Q: What does r2SCAN+rVV10 give for the reaction [C2H2N3]* + MoCl5 → Cl* + [C2H2N3]MoCl4 at a full inhibitor layer of 1,2,4-triazole (bound by triazole + OH* → C2H2N3* + H2O; 3.4 per nm²), less one molecule per cell, on a-SiO2 with an OH site density of 4.1 sites/nm² (1.45 nm² cell) (remark: an unconfirmed saddle; one patch of a glass that a learned potential made; the slab has a lower form)?
A: The r‡(N–Si) for the reacting atoms is 2.65 Å.